Simulation summary

Ba2SbBr (space group R-3m) by SevenNet-l3i5 (machine-learned potential) → cell volume per atom 41.3 Å3/atom
RaN$_{2}$ (space group #15), +0.75% biaxial strain in the (010) plane by DFT-r2SCAN → cell volume per atom 20.3 Å3/atom